Al4N3P (Cm) by PET-OMat-S (machine-learned potential) → formation enthalpy -1.0 eV atom⁻¹
cubic NbOsSb (F$\bar{4}$3m, #216) by revTPSS → formation enthalpy -0.2 eV atom⁻¹
rhombohedral In$_2$Al$_3$Sb$_5$ (R3m, #160) by HSE → formation enthalpy -0.2 eV atom⁻¹
Ca2PtGaO6 (R-3) by r²SCAN → formation enthalpy -2.0 eV atom⁻¹
tetragonal CoAgSn$_4$ (P4/mmm, #123) by r²SCAN → formation enthalpy 0.1 eV atom⁻¹
rhombohedral Hf$_2$Nb$_3$Pt (R$\bar{3}$m, #166) by r²SCAN → formation enthalpy -0.4 eV atom⁻¹
Hf3Zn2In (P4/mmm) by DFT-LDA → formation enthalpy -0.2 eV atom⁻¹
cubic RhAgCu$_4$ (F$\bar{4}$3m, #216) by HSE → formation enthalpy 0.1 eV atom⁻¹